First-principles data

r²SCAN gives MoGa12 in Im-3m a shear modulus μ of 58 GPa and an E of 142 GPa.
r²SCAN's bands fitted to HSE06's (with spin-orbit coupling) gives Ca2BiO2(AsO4) in Cmc21 a band gap used in the calculation (HSE06 with spin-orbit coupling) of 4.16 eV.